Calculated properties

Calculations on amorphous Si0.89Al0.11O0.993N0.635 with r2SCAN+rVV10 (remark: a learned potential made the glass) yield a high-frequency relative permittivity (ε∞) of 2.97 and a relative permittivity εr (static) of 6.36.
With r2SCAN+rVV10, we obtain for amorphous Ge16As9P7Se68 (at.%) (remark: a learned potential made the glass) a high-frequency relative permittivity (ε∞) of 6.95 and a relative permittivity εr (static) of 10.1.
With r2SCAN+rVV10, we obtain for amorphous (Al2O3)0.61(Nb2O5)0.39 (remark: a learned potential made the glass) a high-frequency relative permittivity (ε∞) of 3.68 and a relative permittivity εr (static) of 13.6.
With r2SCAN+rVV10, we obtain for amorphous (SiO2)0.682(Nb2O5)0.176(ZrO2)0.082(TiO2)0.059 (remark: a learned potential made the glass) a high-frequency relative permittivity (ε∞) of 3.07 and a relative permittivity εr (static) of 8.25.